Formula & Case & Method & Remark & Si 2p BE shift vs. the same atom without the defect [eV] \\
\hline
(111)Si/SiO2 structure & Si atom (bonded to 3 O at 1.63 to 1.64 Å and 1 Si at 2.38 Å; 1.4 Å from the defect's centre; 2.4 Å into the amorphous SiO2 from the interface) at an O vacancy (charge 0; 2.2 Å into the amorphous SiO2 from the interface) in a stack & HSE06 ΔSCF & atoms' shifts narrowly missed their lab check; one small model of the interface; the frozen core made Si's shifts 12% too large in test molecules & -0.72 \\